r2SCAN predicts that rhombohedral Sr6CdZr(BO3)6 in No. 148 has a mean Bader basin volume (Sr) of 16.6 Å³, a mean Bader basin volume (Cd) of 14.5 Å³, a mean Bader basin volume (Zr) of 9.7 Å³, a mean Bader basin volume (B) of 1.5 Å³ and a mean Bader basin volume (O) of 15.0 Å³.